Calculated properties

When a single Cu adatom on Ru(10-10) is calculated with transition-state theory on RPBE with PBEsol's prefactor (remark: the same calculation in r2SCAN+rVV10 missed its lab check on barriers; the program warned about an electronic state; the slab's magnetism may be an artefact), the Γ<sub>hop</sub> per path in the easiest direction at 25 °C is 3.1e+08 s⁻¹, the Γ<sub>hop</sub> per path in the easiest direction at 100 °C is 2.2e+09 s⁻¹, the Γ<sub>hop</sub> per path in the easiest direction at 250 °C is 2e+10 s⁻¹ and the Γ<sub>hop</sub> per path in the easiest direction at 400 °C is 7e+10 s⁻¹.

When Pt<sub>Ga</sub> in Ga1 In1 O4 Zn1 [P2/m, #10] (cation-ordered cell, minimum-energy defect configuration for every charge state) is calculated with HSE06 (remark: not checked against measurements), the hydrostatic strain-induced shift in formation energy for charge state q = +1 at ΔV/V = -1.5%, with E<sub>F</sub> at the valence band maximum is 117 meV, the hydrostatic strain-induced shift in formation energy for charge state q = +1 at ΔV/V = +1.5%, with E<sub>F</sub> at the valence band maximum is -116 meV, the strain-induced shift in formation energy under -2% in-plane biaxial strain on (001), q = +1, E<sub>F</sub> = E<sub>VBM</sub> is 45 meV, the strain-induced shift in formation energy under +2% in-plane biaxial strain on (001), q = +1, E<sub>F</sub> = E<sub>VBM</sub> is -52 meV, the change in defect formation energy at -1% strain under uniaxial stress along [100], charge state +1, Fermi level at the VBM is -58 meV and the change in defect formation energy at +1% strain under uniaxial stress along [100], charge state +1, Fermi level at the VBM is 53 meV.